r2SCAN gives hexagonal EuRh<sub>3</sub>B<sub>2</sub> in No. 191 a G-modulus of 108 GPa, a Young's modulus of 275 GPa, a Poisson's ratio (μ) of 0.28, a crystallographic density D<sub>x</sub> of 10 g cm⁻³, a bulk modulus of 207 GPa and a universal anisotropy index A^U of 0.03.
r2SCAN+rVV10 gives monoclinic C<sub>5</sub>H<sub>4</sub>CuNS in No. 15 a mean Bader charge on nitrogen atoms of -1.33 e, a mean Bader charge on hydrogen atoms of 0.07 e, a mean Bader charge on copper atoms of 0.58 e, a mean Bader charge on carbon atoms of 0.16 e and a mean Bader charge on sulfur atoms of -0.34 e.
r2SCAN+rVV10 gives C12H17NS2 in P21 a S 3p PDOS per atom integrated over occupied states of 4.0 and a barycentre of the filled part of the S 3p band referenced to the valence band edge E<sub>v</sub> of -2.45 eV.
r2SCAN+rVV10 gives trigonal RbLaPuCl<sub>6</sub> in No. 163 a formation energy relative to the convex hull of 101 meV per atom, a crystal binding energy relative to isolated atoms of 4.33 eV per atom, a crystallographic density D<sub>x</sub> of 3.62 g cm⁻³ and a ΔH<sub>f</sub> (incl. SOC) of -2.449 eV per atom.